Computed values

crystal; system; theory; remark; result
He–F pair (neutral atoms, isolated); lowest state found, referenced to the free atoms; scalar-relativistic PBE0; not checked against measurements; "interaction energy (0.6 Å apart) 24.66 eV; interaction energy (0.7 Å apart) 16.04 eV; interaction energy (0.8 Å apart) 11.21 eV; interaction energy (0.9 Å apart) 7.657 eV; interaction energy (1 Å apart) 5.063 eV; interaction energy (1.1 Å apart) 3.303 eV"
K–Tl pair (neutral atoms, isolated); lowest state found, referenced to the free atoms; scalar-relativistic ωB97M-V; not checked against measurements; "interaction energy (0.7 Å apart) 719.5 eV; interaction energy (0.8 Å apart) 435.6 eV; interaction energy (0.9 Å apart) 274.4 eV"
Ne–Mg pair (neutral atoms, isolated); lowest state found, referenced to the free atoms; scalar-relativistic LDA; not checked against measurements; "interaction energy (0.35 Å apart) 836.2 eV; interaction energy (0.4 Å apart) 590.3 eV; interaction energy (0.45 Å apart) 429.1 eV; interaction energy (0.5 Å apart) 321.5 eV; interaction energy (0.6 Å apart) 197.6 eV; interaction energy (0.7 Å apart) 135.9 eV"
an isolated pair of neutral Cl and Mo atoms; lowest electronic state found, relative to the separate atoms; scalar-relativistic PBE0; not checked against measurements; "interaction energy (1.2 Å apart) 47.56 eV; interaction energy (1.3 Å apart) 30.11 eV; interaction energy (1.4 Å apart) 18.72 eV; interaction energy (1.5 Å apart) 11.00 eV; interaction energy (1.6 Å apart) 5.653 eV; interaction energy (1.8 Å apart) -0.406 eV"